Ge dangling bond (backed by two Si and one Ge) with N in place of the Ge near the interface of SiO2 on relaxed Si0.25Ge0.75(001), 1.4 Å into the Si0.25Ge0.75 from interface 1 by HSE06 hybrid DFT (remark: one site in one model; shallow levels aren't counted) -> stable charge across the gap of Si0.25Ge0.75 0.00 e